wurtzite ZnO [P63mc], In on Zn's site next to N on O's site, charge +1, spin 1/2, about C1 symmetry, nucleus: Zn with 3 O at 1.96 to 1.99 Å and 1 N at 1.98 Å, 1.98 Å from the atom with the most spin / HSE06 (remark: the isotropic part lacks core polarization) / ⁶⁷Zn HFC tensor eigenvalue of least magnitude -11.4 MHz / zinc-67 hyperfine interaction along the principal axis of intermediate coupling strength -16.5 MHz / ⁶⁷Zn HFC tensor eigenvalue of greatest magnitude -22.0 MHz